First-principles data

According to r2SCAN+rVV10, Cd7S6Cl2 (P-4m2) has a magnetic moment of 0.00 μB per atom. According to DFT-r2SCAN, AsPtSb (Pnma, No. 62) has a magnetic moment of 0.00 μB per atom. At the r2SCANh level, Al₂As₅CuSn₂ (C2, No. 5) shows a magnetic moment of 0.00 μB per atom. At the r2SCAN+rVV10 level, SrPbS2 (R-3m) shows a magnetic moment of 0.00 μB per atom. According to DFT-r2SCAN, Cd₅GaGe₃Li₇O₁₆ (P1, No. 1) has a magnetic moment of 0.00 μB per atom. According to DFT-r2SCAN, Rb6BaBi4Zr4O18 (P2/m) has a magnetic moment of 0.00 μB per atom. At the DFT-r2SCAN level, Co₂FeMn (P4/mmm, No. 123) shows a magnetic moment of 2.31 μB per atom. According to DFT-r2SCAN, Be₂Co₃NiSi₂ (Pn-3m, No. 224) (remark: the magnetic order is undecided) has a magnetic moment of 0.16 μB per atom. At the DFT-r2SCAN level, AlFeRuTa (P4/nmm, No. 129) shows a magnetic moment of 0.00 μB per atom. At the DFT-r2SCAN level, AlCu₂GaTe₄ (I-4, No. 82) shows a magnetic moment of 0.00 μB per atom. At the r2SCAN+rVV10 level, NpS₂ (P-3m1, No. 164) shows a magnetic moment of 0.00 μB per atom. According to DFT-r2SCAN, InTe₃Y₄ (Pm-3m, No. 221) has a magnetic moment of 0.00 μB per atom. At the DFT-HSE06 level, As₃O₁₂Sr₂Ta (P-31m, No. 162) shows a magnetic moment of 0.00 μB per atom. According to DFT-HSE06, rocksalt BaO has a magnetic moment of 0.00 μB per atom. According to DFT-r2SCAN, Al₉N₁₀Sc (P3m1, No. 156) has a magnetic moment of 0.00 μB per atom. According to DFT-r2SCAN, AuCs₂N₁₂Ti₉ (P-1, No. 2) has a magnetic moment of 0.00 μB per atom. According to DFT-r2SCAN, GaIn₃Pd₄Sb₄ (P-43m, No. 215) has a magnetic moment of 0.00 μB per atom. According to r2SCAN+rVV10, Bi₇MoN₈O₃₂ (Cm, No. 8) has a magnetic moment of 0.00 μB per atom. According to r2SCAN+rVV10, As₂Cs₄Li₂SiTe₂ (P2/c, No. 13) has a magnetic moment of 0.00 μB per atom. According to DFT-HSE06, O₅Sc₃Tl (Pnma, No. 62) has a magnetic moment of 0.00 μB per atom. According to DFT-HSE06, Al₂N₄SiZn (I-42m, No. 121) has a magnetic moment of 0.00 μB per atom. According to DFT-PBEsol, Al₄RaRh (Pmma, No. 51) has a magnetic moment of 0.00 μB per atom. According to r2SCAN+rVV10, Ge15P8Te3Se (Pm-3n) has a magnetic moment of 0.00 μB per atom. According to DFT-r2SCAN, Ag₂Ga₉Sr₃ (Immm, No. 71) has a magnetic moment of 0.00 μB per atom. According to DFT-r2SCAN, AsTa (P-6m2, No. 187) has a magnetic moment of 0.00 μB per atom. At the HSE06+D3 level, AlTe₃Y (Cmc2₁, No. 36) shows a magnetic moment of 0.00 μB per atom. At the r2SCAN+rVV10 level, Cs₂Mo₆Se₃Te₃ (P-6, No. 174) shows a magnetic moment of 0.00 μB per atom. According to DFT-r2SCAN, B₃₂FLi₈Ti₁₂ (R3m, No. 160) has a magnetic moment of 0.00 μB per atom. At the DFT-PBEsol level, Sn₂Te₃ (R-3m, No. 166) shows a magnetic moment of 0.00 μB per atom. According to DFT-r2SCAN, HfN₂Y (P6₃/mmc, No. 194) (remark: the magnetic order is undecided) has a magnetic moment of 0.04 μB per atom. At the DFT-r2SCAN level, CsBa2La4Al3Ti2Ta2O22 (P21/c) shows a magnetic moment of 0.00 μB per atom. At the r2SCAN+rVV10 level, GaLiMg₂Te₄ (Pc, No. 7) shows a magnetic moment of 0.00 μB per atom.